Calculated properties

Task: estimate the r²SCAN result for Mg₃ZnO₄ (P4/mmm, #123) (remark: doubtful: it includes the strain energy of another functional's geometry).
Answer: ΔE (vs. R3̄m phase) -0.93 meV/atom

Q: What does rev-vdW-DF2 give for Sn₇ZnO₈ (Cm, #8)?
A: The mh* (harmonic average over directions) is 2.426 m_e.